Simulation summary

* LaBiScAlO$_{6}$ (space group R3, no. 146): PBE CBM effective mass 0.49 mₑ
* Sr$_{2}$GaVO$_{6}$ (space group Fm-3m, no. 225): PBEsol CBM effective mass 1.53 mₑ
* β-GaS (space group P63/mmc), sheet, 3 layers: GLLB-SC CBM effective mass 0.53 mₑ
* Ag$_{3}$In$_{2}$BiO$_{6}$ (space group C2/m, no. 12): revPBE+D3(BJ) CBM effective mass 0.94 mₑ
* TiSiC2 (space group P3m1): WC CBM effective mass 0.66 mₑ
* HfZr$_{2}$SnS$_{8}$ (space group Cm, no. 8), 2D slab, 2L: r2SCAN+D3(BJ) (remark: doubtful: differences from other cells or methods may come from unequal k-meshes, smearings or other settings) CBM effective mass 0.39 mₑ
* Mo2Se3Te, sheet: r2SCAN CBM effective mass 0.55 mₑ
* Mg$_{2}$TiGeO$_{6}$ (space group R3, no. 146): PBEsol CBM effective mass 1.41 mₑ